W3MoSe4Te4 (Pmm2) (-1% uniaxial strain along [001]) was studied in DFT-HSE06, where its computed E$_{gap}$ equals 1.16 eV. orthorhombic HfPtSi (Pnma, #62) (-1% (001) biaxial strain) was studied in DFT-PBEsol, where its computed E$_{gap}$ equals 0.00 eV. Within DFT-r2SCAN, In6PAs2Sb3 (Cm) (+0.5% biaxial strain in the (100) plane) is found to have a computed E$_{gap}$ of 0.00 eV. Within PW91, cubic Pt$_{3}$Ga$_{7}$ (Im$\bar{3}$m, #229) is found to have a computed E$_{gap}$ of 0.00 eV. KAgO (I4/mmm) was studied in DFT-PBE, where its computed E$_{gap}$ equals 1.48 eV. Within DFT-HSE06, Ge3Si5 (R3m) (on the lattice of Sn3Si5) is found to have a computed E$_{gap}$ of 0.60 eV. Within DFT-HSE06, GeSiO4 (C2) is found to have a computed E$_{gap}$ of 5.81 eV. Within HSE06@PBE, trigonal ordered CdS$_{0.5}$Se$_{0.5}$ (P3m1, #156) (+1% (0001) biaxial strain, out-of-plane dimension fixed) is found to have a computed E$_{gap}$ of 1.42 eV.